First-principles data

With LDA, we obtain for AlCu2Ni2 (space group I4/mmm) ((001) in-plane biaxial strain of +2%, no out-of-plane cell relaxation) a N(E) within ~0.2 eV of EF of 0.450 states/eV per atom.
Calculations on Nb2Pd2LiAg (space group Amm2) (on the lattice of Zr2Pd2LiAg) with r2SCAN+D3(BJ)-ATM yield a N(E) within ~0.2 eV of EF of 0.725 states/eV per atom.
Calculations on Al2Ga2N3P (space group P3m1) (+1.6% (0001) biaxial strain) with LAK yield a N(E) within ~0.2 eV of EF of 0.020 states/eV per atom, a strain energy Es of 6.561 meV atom⁻¹ and a ⟨σ∥⟩ (tension positive) of 4.981 GPa.
Calculations on Al3As4B2Sb (space group R3m) with PBEsol yield a N(E) within ~0.2 eV of EF of 0.122 states/eV per atom.
Calculations on CuFrNaPo2 (space group I-4m2) with OFR2 yield a N(E) within ~0.2 eV of EF of 0.625 states/eV per atom.
Calculations on La6Cu3Ni (space group Amm2) with PBEsol yield a N(E) within ~0.2 eV of EF of 1.091 states/eV per atom.
Calculations on HfV3CN3 (space group Amm2) (on the lattice of HfNb3CN3) with r2SCAN+SOC yield a N(E) within ~0.2 eV of EF of 0.382 states/eV per atom.
Calculations on B20 NiSi (space group P213) (+2.4% uniaxial strain along [001], other dimensions held) with r2SCAN yield a N(E) within ~0.2 eV of EF of 0.316 states/eV per atom, a strain energy Es of 4.885 meV atom⁻¹ and an axial stress under uniaxial loading (tensile positive) of 5.524 GPa.
With TPSS, we obtain for NiAs-type scandium monotelluride (space group P63/mmc) (-2% (11-20) biaxial strain) a N(E) within ~0.2 eV of EF of 0.799 states/eV per atom.
With rev-vdW-DF2, we obtain for famatinite Cu3S4Sb (under uniaxial strain of -2% in the [100] direction) a N(E) within ~0.2 eV of EF of 0.193 states/eV per atom.
Calculations on CuPd5Ti2 (space group I4/mmm) with LDA yield a N(E) within ~0.2 eV of EF of 1.231 states/eV per atom, a spin polarization near the Fermi level of 36.34 % and a largest local spin magnetic moment μ_spin of 0.306 Bohr magnetons.
Calculations on NiPSr (space group P-6m2) with HSE06 yield a N(E) within ~0.2 eV of EF of 0.354 states/eV per atom and an average electron speed at the Fermi level of 6.575 10⁵ m/s.
Calculations on Ga2Zr (space group P6/mmm) with rMS-RPBEl yield a N(E) within ~0.2 eV of EF of 0.182 states/eV per atom.
With optB86b-vdW, we obtain for GeNbPd (space group P63mc) a N(E) within ~0.2 eV of EF of 0.703 states/eV per atom.
Calculations on Y4HfRu (space group P4/mmm) with PBEsol yield a N(E) within ~0.2 eV of EF of 1.204 states/eV per atom, a Voigt–Reuss–Hill shear modulus of 21.27 GPa, a Hill Young's modulus EH of 56.23 GPa, an elastic modulus C11 of 133.2 GPa, an elastic modulus C12 of 14.23 GPa and an elastic modulus C13 of 41.01 GPa.
Calculations on Al2FeRh3 (space group P4/mmm) (+3% [100] uniaxial strain, lateral dimensions fixed) with HSE06 yield a N(E) within ~0.2 eV of EF of 0.205 states/eV per atom, a spin polarization near the Fermi level of -16.82 %, a largest local spin magnetic moment μ_spin of 3.686 Bohr magnetons, a strain energy Es of 7.730 meV atom⁻¹ and an axial stress under uniaxial loading (tensile positive) of 8.489 GPa.
With rev-vdW-DF2, we obtain for Zr4PdAg (space group Cmmm) a N(E) within ~0.2 eV of EF of 0.554 states/eV per atom.
With SCAN, we obtain for Hf2Mo (space group Cmcm) a N(E) within ~0.2 eV of EF of 1.034 states/eV per atom.
Calculations on As2LaRu (space group R-3m) with PBEsol yield a N(E) within ~0.2 eV of EF of 0.567 states/eV per atom, an average electron speed at the Fermi level of 4.186 10⁵ m/s, a Voigt–Reuss–Hill shear modulus of 58.23 GPa, a Hill Young's modulus EH of 150.4 GPa, an elastic modulus C11 of 232.1 GPa and an elastic modulus C12 of 91.07 GPa.
With r2SCAN, we obtain for Cu2Ir (space group P-3m1) a N(E) within ~0.2 eV of EF of 0.680 states/eV per atom, an average electron speed at the Fermi level of 4.310 10⁵ m/s, a ħω_p (directional average) of 6.766 eV, a bare in-plane plasma frequency ωp,ab of 7.062 eV, an intraband plasma frequency ωp (E ∥ c) of 6.132 eV and a ρ × λ (directional average) of 7.865 10⁻¹⁶ Ω m².
Calculations on CuGa2InLa (space group I-4m2) with HSE06 yield a N(E) within ~0.2 eV of EF of 0.205 states/eV per atom.
Calculations on CuPd2Zn (space group Fm-3m) (-1.6% (110) biaxial strain) with PBEsol yield a N(E) within ~0.2 eV of EF of 0.171 states/eV per atom, an average electron speed at the Fermi level of 9.623 10⁵ m/s, a strain energy Es of 7.138 meV atom⁻¹ and a ⟨σ∥⟩ (tension positive) of -5.556 GPa.
Calculations on AgSc3Si2Zn3 (space group P-62m) with PBEsol yield a N(E) within ~0.2 eV of EF of 0.261 states/eV per atom, a Voigt–Reuss–Hill shear modulus of 67.97 GPa, a Hill Young's modulus EH of 168.5 GPa, an elastic modulus C11 of 182.4 GPa, an elastic modulus C12 of 54.49 GPa and an elastic modulus C13 of 78.79 GPa.
With HSE06, we obtain for SrMgCu2Zn2 (space group P-3m1) a N(E) within ~0.2 eV of EF of 0.372 states/eV per atom.
With HSE06, we obtain for NbPt2 (space group Immm) (-1.6% (001) biaxial strain) a N(E) within ~0.2 eV of EF of 0.378 states/eV per atom, an average electron speed at the Fermi level of 8.522 10⁵ m/s, a strain energy Es of 13.17 meV atom⁻¹ and a ⟨σ∥⟩ (tension positive) of -8.677 GPa.
Calculations on BGa2InSb4 (space group Pm) (+2% (001) biaxial strain) with r2SCAN (remark: doubtful: the average over energy may be far from the value at the Fermi level itself, and can even change the other way) yield a N(E) within ~0.2 eV of EF of 0.049 states/eV per atom.
With r2SCAN, we obtain for As2CaNiV (space group I-4m2) (fixed SrVNiAs2 cell) a N(E) within ~0.2 eV of EF of 0.462 states/eV per atom, a spin polarization near the Fermi level of 32.47 % and a largest local spin magnetic moment μ_spin of 1.611 Bohr magnetons.
Calculations on Ge2Sn (space group I-4m2) with LDA yield a N(E) within ~0.2 eV of EF of 0.037 states/eV per atom.
Calculations on HgNi (space group Pm-3m) (-0.75% (001) biaxial strain) with TPSS yield a N(E) within ~0.2 eV of EF of 0.604 states/eV per atom and an average electron speed at the Fermi level of 5.518 10⁵ m/s.
Calculations on eta-AuSn4 (space group Ccce) (+1.6% (010) biaxial strain) with r2SCAN yield a N(E) within ~0.2 eV of EF of 0.423 states/eV per atom, a strain energy Es of 2.904 meV atom⁻¹ and a ⟨σ∥⟩ (tension positive) of 0.955 GPa.
Calculations on Bi2P2TiZr3 (space group P3m1) with LAK yield a N(E) within ~0.2 eV of EF of 0.300 states/eV per atom.
With r2SCAN+rVV10, we obtain for Ti4WCo3 (space group P4/mmm) a N(E) within ~0.2 eV of EF of 0.888 states/eV per atom.